Calculated properties

Measurements on unstrained ZnO (zincite, P63mc) find a bulk modulus of 138.9 GPa (polycrystal, 298 K, isothermal, 99% dense, ultrasonic interferometry). Calculations on zinc oxide (ZnO) (-2.25% equibiaxial strain in (0001)) with PBEsol yield a B<sub>0</sub> of 160 GPa. With r2SCAN, we obtain for HfZrAlN3 in I4mm a ΔH<sub>f</sub> of -1.59 eV/atom.